Simulation summary

formula  space group  theory  energy of formation [eV/atom]
monoclinic Nb8C  C2/m, #12  DFT-r2SCAN  -0.18